DFT results

C20H14F4O4 (P-1) / r2SCAN+rVV10 / electron effective mass in a direction tilted 4 degrees from the a axis 3.5 m₀ / m$_{e}$* at 5° from b 23 m₀
Np$_{3}$URb$_{3}$S$_{8}$ (#166) / r2SCAN+rVV10 / electron eff. mass (ab plane) 6.0 m₀
TiGaRb$_{2}$Cl$_{6}$ (#12) / r2SCAN+U+rVV10 / electron effective mass at 12° from the normal to the bc plane 7.4 m₀ / effective electron mass at 12° to the c direction 20 m₀ / m$_{e}$* along b 38 m₀
Rb2AcNpSe4 (P2/m) / r2SCAN+rVV10 / electron effective mass in a direction tilted 8 degrees from the a axis 0.45 m₀ / m$_{e}$* along b 0.46 m₀ / effective electron mass at 8° to the ab-plane normal 0.81 m₀
Be$_{2}$MgCs$_{2}$S$_{4}$ (#12) / r2SCAN / m$_{e}$* along b 0.52 m₀ / electron effective mass at 3° from the normal to the bc plane 0.71 m₀ / effective electron mass at 3° to the c direction 1.4 m₀
Ba2ScWO6 (C2/m) / r2SCAN+U / electron effective mass in a direction tilted 5 degrees from the a axis 1.3 m₀ / effective electron mass at 5° to the ab-plane normal 2.6 m₀ / m$_{e}$* along b 3.6 m₀
CsDyMnS3 (Cmcm) / r2SCAN+rVV10 / electron effective mass along c 1.5 m₀ / m$_{e}$* along a 1.9 m₀ / m$_{e}$* along b 18 m₀
LaTeO4F (C2/m) / r2SCAN / m$_{e}$* along b 0.83 m₀ / effective electron mass at 5° to the ab-plane normal 0.99 m₀ / electron effective mass in a direction tilted 5 degrees from the a axis 1.5 m₀
Hf$_{3}$Ag$_{2}$OF$_{12}$ (#166) / r2SCAN / electron eff. mass (ab plane) 0.81 m₀ / electron effective mass along c 0.71 m₀
SrCdGa4O8 (Imm2) / r2SCAN / m$_{e}$* along b 0.30 m₀ / electron effective mass along c 0.31 m₀ / m$_{e}$* along a 0.32 m₀
TbRbSeS (#160) / r2SCAN+rVV10 / electron eff. mass (ab plane) 0.47 m₀ / electron effective mass along c 0.68 m₀
PuScHgO$_{6}$ (#163) / r2SCAN / electron eff. mass (ab plane) 1.6 m₀ / electron effective mass along c 2.2 m₀
Mn$_{2}$Mg$_{3}$Si$_{4}$O$_{14}$ (#15) / r2SCAN+U / effective electron mass at 5° to the c direction 5.0 m₀ / m$_{e}$* along b 22 m₀ / electron effective mass at 5° from the normal to the bc plane 22 m₀
C14H16N4O3 (P-1) / r2SCAN+rVV10 / electron effective mass in a direction tilted 2 degrees from the a axis 3.0 m₀ / effective electron mass at 17° to the ab-plane normal 5.9 m₀
KPt2Se3 (R-3m) / r2SCAN+rVV10 / electron eff. mass (ab plane) 0.32 m₀ / electron effective mass along c 0.53 m₀
YSiF$_{7}$ (#14) / r2SCAN / effective electron mass at 15° to the c direction 21 m₀ / electron effective mass at 15° from the normal to the bc plane 30 m₀ / m$_{e}$* along b 32 m₀
Pu$_{2}$ScLiO$_{8}$ (#65) / r2SCAN / electron effective mass along c 0.96 m₀
Rb$_{3}$Co(CN)$_{6}$ (rubidium cobalticyanide) (#14) / r2SCAN / electron effective mass at 3° from [101] 28 m₀ / m$_{e}$* along b 48 m₀
Pd$_{3}$As$_{2}$S$_{8}$ (#164) / r2SCAN+rVV10 / electron eff. mass (ab plane) 0.42 m₀ / electron effective mass along c 0.91 m₀
Y$_{2}$Ti$_{2}$O$_{7}$ (yttrium dititanate) (#12) / r2SCAN / electron effective mass in a direction tilted 30 degrees from the a axis 4.9 m₀ / effective electron mass at 30° to the ab-plane normal 10 m₀ / m$_{e}$* along b 14 m₀
KBe2B3O7 (C2/c) / r2SCAN / effective electron mass at 8° to the ab-plane normal 0.43 m₀ / electron effective mass in a direction tilted 8 degrees from the a axis 0.67 m₀ / m$_{e}$* along b 0.70 m₀
NaPdS$_{2}$O$_{8}$ (#12) / r2SCAN / m$_{e}$* along b 0.78 m₀ / m$_{e}$* along a 5.5 m₀
NpTl$_{2}$Li$_{2}$Se$_{4}$ (#12) / r2SCAN+rVV10 / m$_{e}$* along b 3.8 m₀ / electron effective mass in a direction tilted 6 degrees from the a axis 9.6 m₀
CoLi$_{2}$Fr$_{2}$O$_{4}$ (#2) / r2SCAN+U / m$_{e}$* at 6° from b 15 m₀